| crystal | space group | system | functional | remark | result |
|---|---|---|---|---|---|
| zircon-type hafnium(IV) silicate | - | Al atom occupying a Si lattice site neighboring a N atom occupying an O lattice site (Al_Si–N_O) | PBE0 | Al_Si–N_O(+6) has rearranged away from the named sites; Al_Si–N_O(+6) may not be converged; Al_Si–N_O(+4) has rearranged away from the named sites | charge-state transition level (6+/4+) referenced to the VBM 0.84 eV |
| Ag2MgS4Sn | P-42m | Sn vacancy (V_Sn) | HSE06 | further charges may be stable | charge-state transition level (2+/0) referenced to the VBM 0.96 eV; charge-state transition level (2+/0) under the CBM 0.64 eV |